{"compound": "low-density SiO2 glass", "system": "reaction Si-O + NH3 → Si-NH2 + H-O of one molecule with one Si-O bond, at one 1.61 Å bond picked as typical, with the attacked Si bonded to 4 O, and the leaving O to 2 Si at an angle of 146° to the bond, at the transition state", "method": "r2SCAN+rVV10", "remark": "the glass is a bond-switching model", "q_Bader(attacked Si) [e]": 3.23, "q_Bader(leaving O) [e]": -1.53, "net Bader charge on the reacting molecule's N [e]": -1.53, "Bader charge q(H) of the transferred atom [e]": 0.66}
{"compound": "Si-rich a-SiN:H with 13 at.% H (Si52N56H16 model)", "system": "reaction Si-H + NH3 → Si-NH2 + H2 of one molecule with one Si-H bond, at one 1.49 Å bond picked as typical, with the attacked Si bonded to 1 H, 2 N and 1 Si, and the leaving H to 1 Si, before the molecule comes", "method": "r2SCAN+rVV10", "remark": "the glass is a bond-switching model", "q_Bader(attacked Si) [e]": 2.26, "q_Bader(leaving H) [e]": -0.66}